orthorhombic BrCl$_{3}$Li$_{8}$O$_{2}$ in Amm2, No. 38
functional: HSE06
mixing energy relative to Li$_{4}$OBr$_{2}$ and Li$_{4}$OCl$_{2}$ in the I4/mmm structure: 4.057 meV atom⁻¹